DFT results

orthorhombic W₃O₈ in Cmmm, orthorhombic by r2SCAN+U → net spin moment (with spin-orbit coupling) 1.94 μB per formula unit
La7Rh2Te2 in Cm by r²SCAN → net spin moment (with spin-orbit coupling) 0.23 μB per formula unit
monoclinic Am₅Ta₂O₁₂ in C2/m, monoclinic by r²SCAN → net spin moment (with spin-orbit coupling) 30.17 μB per formula unit
monoclinic Tl₂MgNp₃O₁₂ in C2/m, monoclinic by r²SCAN → net spin moment (with spin-orbit coupling) 0.95 μB per formula unit
monoclinic RhNb₅Te₁₂ in C2/m, monoclinic by r2SCAN+rVV10 → net spin moment (with spin-orbit coupling) 1.06 μB per formula unit
rhombohedral Ti₂Te₃ in R-3, rhombohedral by r2SCAN+rVV10 → net spin moment (with spin-orbit coupling) 0.86 μB per formula unit
cubic WCr in Pm-3m, cubic by r²SCAN → net spin moment (with spin-orbit coupling) 0.03 μB per formula unit
rhombohedral K₂Mg₃AcF₁₂ in R-3m, rhombohedral by r²SCAN → net spin moment (with spin-orbit coupling) 1.00 μB per formula unit
tetragonal TaNi₁₅Cu₄ in P4/mmm, tetragonal by r²SCAN → net spin moment (with spin-orbit coupling) 6.47 μB per formula unit
rhombohedral BiSc₆O₁₂ in R-3, rhombohedral by r²SCAN → net spin moment (with spin-orbit coupling) 1.00 μB per formula unit
orthorhombic LaY₂Ir in Pnma, orthorhombic by r²SCAN → net spin moment (with spin-orbit coupling) 0.36 μB per formula unit
monoclinic La₂Pt₃Al₉ in C2/c, monoclinic by r²SCAN → net spin moment (with spin-orbit coupling) 0.64 μB per formula unit
orthorhombic La₃RhSn in Amm2, orthorhombic by r²SCAN → net spin moment (with spin-orbit coupling) 0.23 μB per formula unit
hexagonal SrAuGe in P6₃/mmc, hexagonal by r²SCAN → net spin moment (with spin-orbit coupling) 0.35 μB per formula unit
monoclinic Fe₃PtAs₈ in P2/m, monoclinic by r²SCAN → net spin moment (with spin-orbit coupling) 0.19 μB per formula unit
Ba12Au6Sn in Im-3 by r²SCAN → net spin moment (with spin-orbit coupling) 0.29 μB per formula unit